Computed values

We ran MS2 on Pt4GeSi3 (Pm) and found that its average DOS within approximately ±0.2 eV of the Fermi level is 0.226 states/eV per atom.

We ran PBE+D3(BJ) on TaSSe (R3m) and found that its average DOS within approximately ±0.2 eV of the Fermi level is 0.784 states/eV per atom and its avg. Fermi velocity vF is 2.581 10⁵ m/s.

We ran PBE on Ta4Ge3 (R3m) and found that its average DOS within approximately ±0.2 eV of the Fermi level is 0.813 states/eV per atom.

We ran PBE on WMo (Cmmm) (+2% (010) biaxial strain, out-of-plane dimension fixed) and found that its average DOS within approximately ±0.2 eV of the Fermi level is 0.556 states/eV per atom, its avg. Fermi velocity vF is 7.343 10⁵ m/s, its ΔE vs. the undeformed cell is 23.79 meV/atom and its average of the two in-plane principal stresses (tension taken as positive) is 11.65 GPa.

When CuO (P42/mmc) (+2% biaxial strain parallel to (001)) is calculated with LDA, the average DOS within approximately ±0.2 eV of the Fermi level is 0.525 states/eV per atom, the avg. Fermi velocity vF is 3.150 10⁵ m/s, the ΔE vs. the undeformed cell is 5.451 meV/atom and the average of the two in-plane principal stresses (tension taken as positive) is 4.122 GPa.

We ran PBEsol on NbN (P63/mmc) (with the lattice vectors of MoN) and found that its average DOS within approximately ±0.2 eV of the Fermi level is 0.281 states/eV per atom and its avg. Fermi velocity vF is 4.852 10⁵ m/s.

When Pd3Li (Pm-3m) is calculated with PBEsol, the average DOS within approximately ±0.2 eV of the Fermi level is 0.911 states/eV per atom and the avg. Fermi velocity vF is 3.238 10⁵ m/s.

When NbMo (Pm-3m) is calculated with r2SCAN, the average DOS within approximately ±0.2 eV of the Fermi level is 0.561 states/eV per atom and the avg. Fermi velocity vF is 8.651 10⁵ m/s.